DFT results

When YPt2Si2 (I4/mmm, #139) is calculated with DFT-PBEsol (remark: not checked against measurements; the lattice has imaginary phonons at 295 K in one or more functionals), the areal ballistic conductance for transport normal to the (001) plane is 0.739 ×10¹⁵ S/m², the areal ballistic conductance for transport normal to the (100) plane is 0.629 ×10¹⁵ S/m², the areal ballistic conductance for transport normal to the (110) plane is 0.612 ×10¹⁵ S/m², the areal ballistic conductance for transport normal to the (101) plane is 0.666 ×10¹⁵ S/m², the areal ballistic conductance for transport normal to the (111) plane is 0.631 ×10¹⁵ S/m² and the ⟨G/A⟩ in the ballistic limit, averaged over all plane normals is 0.679 ×10¹⁵ S/m².
When TaIr (Pmma) is calculated with r²SCAN + SOC (remark: not checked against measurements; the lattice has imaginary phonons at 295 K in one or more functionals), the areal ballistic conductance for transport normal to the (001) plane is 0.687 ×10¹⁵ S/m², the areal ballistic conductance for transport normal to the (100) plane is 0.537 ×10¹⁵ S/m², the areal ballistic conductance for transport normal to the (010) plane is 0.953 ×10¹⁵ S/m², the areal ballistic conductance for transport normal to the (110) plane is 0.950 ×10¹⁵ S/m², the areal ballistic conductance for transport normal to the (101) plane is 0.679 ×10¹⁵ S/m² and the areal ballistic conductance for transport normal to the (011) plane is 0.944 ×10¹⁵ S/m².
We ran r²SCAN + SOC on C14 YOs2 (P6_3/mmc, #194) (remark: not checked against measurements; the lattice has imaginary phonons at 295 K in one or more functionals) and found that its areal ballistic conductance for transport normal to the (0001) plane is 0.680 ×10¹⁵ S/m², its areal ballistic conductance for transport normal to the (10-10) plane is 0.465 ×10¹⁵ S/m², its areal ballistic conductance for transport normal to the (11-20) plane is 0.470 ×10¹⁵ S/m², its areal ballistic conductance for transport normal to the (10-11) plane is 0.563 ×10¹⁵ S/m² and its ⟨G/A⟩ in the ballistic limit, averaged over all plane normals is 0.578 ×10¹⁵ S/m².
When LaCu2Si2 (I4/mmm, #139) is calculated with TASK (remark: not checked against measurements), the areal ballistic conductance for transport normal to the (001) plane is 0.499 ×10¹⁵ S/m², the areal ballistic conductance for transport normal to the (100) plane is 0.476 ×10¹⁵ S/m², the areal ballistic conductance for transport normal to the (110) plane is 0.447 ×10¹⁵ S/m², the areal ballistic conductance for transport normal to the (101) plane is 0.484 ×10¹⁵ S/m², the areal ballistic conductance for transport normal to the (111) plane is 0.459 ×10¹⁵ S/m² and the ⟨G/A⟩ in the ballistic limit, averaged over all plane normals is 0.487 ×10¹⁵ S/m².
When tetragonal molybdenum monoboride is calculated with DFT-r2SCAN (remark: not checked against measurements), the areal ballistic conductance for transport normal to the (001) plane is 0.586 ×10¹⁵ S/m², the areal ballistic conductance for transport normal to the (100) plane is 0.782 ×10¹⁵ S/m², the areal ballistic conductance for transport normal to the (110) plane is 0.762 ×10¹⁵ S/m², the areal ballistic conductance for transport normal to the (101) plane is 0.778 ×10¹⁵ S/m², the areal ballistic conductance for transport normal to the (111) plane is 0.760 ×10¹⁵ S/m² and the ⟨G/A⟩ in the ballistic limit, averaged over all plane normals is 0.722 ×10¹⁵ S/m².
When MoPt2-type WPt2 is calculated with DFT-r2SCAN (remark: not checked against measurements), the areal ballistic conductance for transport normal to the (001) plane is 0.518 ×10¹⁵ S/m², the areal ballistic conductance for transport normal to the (100) plane is 1.21 ×10¹⁵ S/m², the areal ballistic conductance for transport normal to the (010) plane is 0.736 ×10¹⁵ S/m², the areal ballistic conductance for transport normal to the (110) plane is 1.06 ×10¹⁵ S/m², the areal ballistic conductance for transport normal to the (101) plane is 1.16 ×10¹⁵ S/m² and the areal ballistic conductance for transport normal to the (011) plane is 0.697 ×10¹⁵ S/m².
When LiRh3 (Imm2, #44) is calculated with DFT-PBEsol (remark: not checked against measurements), the areal ballistic conductance for transport normal to the (111) plane is 1.30 ×10¹⁵ S/m² and the ⟨G/A⟩ in the ballistic limit, averaged over all plane normals is 1.15 ×10¹⁵ S/m².
When CoPtO2 (R-3m) is calculated with DFT-HSE06 (remark: not checked against measurements), the areal ballistic conductance for transport normal to the (0001) plane is 0.0143 ×10¹⁵ S/m², the areal ballistic conductance for transport normal to the (10-10) plane is 0.398 ×10¹⁵ S/m², the areal ballistic conductance for transport normal to the (11-20) plane is 0.436 ×10¹⁵ S/m², the areal ballistic conductance for transport normal to the (10-11) plane is 0.394 ×10¹⁵ S/m² and the ⟨G/A⟩ in the ballistic limit, averaged over all plane normals is 0.330 ×10¹⁵ S/m².
We ran DFT-HSE06 on CaNiIn4 (Cmcm) (remark: not checked against measurements) and found that its areal ballistic conductance for transport normal to the (111) plane is 0.527 ×10¹⁵ S/m² and its ⟨G/A⟩ in the ballistic limit, averaged over all plane normals is 0.472 ×10¹⁵ S/m².
We ran r²SCAN + SOC on LuPdGe (Imm2) (r2SCAN structure, axes a < c < b) and found that its areal ballistic conductance for transport normal to the (111) plane is 0.370 ×10¹⁵ S/m².